Calculated properties

Q: What does SCAN give for ordered TaNbGe0.5Si0.5 (No. 99) (at the lattice parameters of Ta2Zr2GeSi)?
A: The DOS within ~0.2 eV of E_F is 0.514 states/eV per atom.

Q: What does DFT-LDA give for HfPt2Si2 (I4/mmm)?
A: The DOS within ~0.2 eV of E_F is 0.622 states/eV per atom.

Q: What does OFR2 give for Cs2RhClBr5 (No. 107)?
A: The DOS within ~0.2 eV of E_F is 0.958 states/eV per atom, the DOS spin polarization near E_F is -66.37 % and the largest on-site spin moment is 0.524 μB.